Simulation summary

r2SCAN gives a C(O) center in c-indium sesquioxide (charge +2, C1 symmetry, local vibrational mode: the 3rd highest of 3) (remark: its lab check passed, but had no case like this) an isotope shift of the harmonic wavenumber (¹³C in place of ¹²C at the defect's C) of -6.5 cm-1. r2SCAN gives the N(Si)-Au(Si) associate in elemental silicon-I (charge -1, Cs symmetry, local vibrational mode: the highest of 2) an isotope shift of the harmonic wavenumber (¹⁵N in place of ¹⁴N at the defect's N) of -17.3 cm-1. r2SCAN gives the H(i)-V(Si) associate in alpha-quartz silicon(IV) oxide (charge -3, C1 symmetry, local vibrational mode: the 2nd highest of 3, a bend or wag of H across its bond to O) (remark: may depend on the cell's size and k-points; may lie within the host's longitudinal optical band) an isotope shift of the harmonic wavenumber (¹⁸O in place of ¹⁶O at an O 1.05 Å from the defect's H) of -2.9 cm-1. r2SCAN predicts that the Sn(Zn)-S(O) associate in B4 zinc monoxide (charge +2, C3v symmetry, local vibrational mode: the highest of 2 found about its light atoms, mainly a stretch of Sn-S, in a phonon gap) (remark: its lab check passed, but had no case like this; further local modes may be missing) has an isotope shift of the harmonic wavenumber (³⁴S in place of ³²S at the defect's S) of -6.3 cm-1. r2SCAN gives the H(i)-F(i) associate in monoclinic hafnium dioxide (charge 0, C1 symmetry, local vibrational mode: the highest of 2, mainly a stretch of O-H) an isotope shift of the harmonic wavenumber (D in place of the defect's H) of -981.6 cm-1, a harmonic H/D wavenumber ratio (D in place of the defect's H) of 1.375 and an isotope shift of the harmonic wavenumber (¹⁸O in place of ¹⁶O at an O 0.97 Å from the defect's H) of -11.2 cm-1. r2SCAN predicts that the H(i)-H(i) associate in carbon (C) (space group Fd-3m, cubic) (charge 0, C3v symmetry, local vibrational mode: the highest of 3, shared by the defect's H and H) has an isotope shift of the harmonic wavenumber (D in place of H at both of the defect's H) of -1043.7 cm-1, a harmonic H/D wavenumber ratio (D in place of H at both of the defect's H) of 1.375 and an isotope shift of the harmonic wavenumber (¹³C in place of ¹²C at a C 1.02 Å from the defect's H) of -5.9 cm-1. r2SCAN predicts that C on O's site next to C on O's site in α-Al2O3 (space group R-3c) (charge -2, C1 symmetry, local vibrational mode: the 2nd highest of 2 found about its light atoms, shared by the defect's C and C) (remark: its lab check passed, but had no case like this) has an isotope shift of the harmonic wavenumber (¹³C in place of ¹²C at both of the defect's C) of -24.7 cm-1. r2SCAN predicts that B on Si's site next to C on N's site in beta-Si3N4 (space group P63/m) (charge +1, C1 symmetry, local vibrational mode: the 2nd highest of 3) (remark: may lie within the host's longitudinal optical band) has an isotope shift of the harmonic wavenumber (¹⁰B in place of ¹¹B at the defect's B) of 21.8 cm-1. r2SCAN gives the N(i)-C(i) associate in 4H-carborundum (space group P63mc, hexagonal) (4H polytype, charge -1, C1 symmetry, local vibrational mode: the 3rd highest of 7) an isotope shift of the harmonic wavenumber (¹⁵N in place of ¹⁴N at the defect's N) of -8.3 cm-1, an isotope shift of the harmonic wavenumber (¹³C in place of ¹²C at the defect's C) of -2.9 cm-1 and an isotope shift of the harmonic wavenumber (¹³C in place of ¹²C at a C 1.45 Å from the defect's N) of -23.6 cm-1. r2SCAN predicts that a Si(Zr) center in m-zirconium oxide (charge 0, C1 symmetry, local vibrational mode: the 2nd highest of 3) (remark: its lab check passed, but had no case like this; the structure may be metastable in r2SCAN) has an isotope shift of the harmonic wavenumber (³⁰Si in place of ²⁸Si at the defect's Si) of -4.8 cm-1. r2SCAN gives N on O's site next to Si on Ga's site in InGaZnO4 (space group P2/m) (Ga and Zn ordered in rows, charge 0, C1 symmetry, local vibrational mode: the highest of 4, shared by the defect's N and Si) (remark: its lab check passed, but had no case like this) an isotope shift of the harmonic wavenumber (³⁰Si in place of ²⁸Si at the defect's Si) of -8.9 cm-1 and an isotope shift of the harmonic wavenumber (¹⁵N in place of ¹⁴N at the defect's N) of -19.5 cm-1. r2SCAN gives the H(i)-Al(Ga) associate in wurtzite gallium mononitride (charge -1, Cs symmetry, local vibrational mode: the highest of 6) an isotope shift of the harmonic wavenumber (D in place of the defect's H) of -435.1 cm-1 and a harmonic H/D wavenumber ratio (D in place of the defect's H) of 1.388.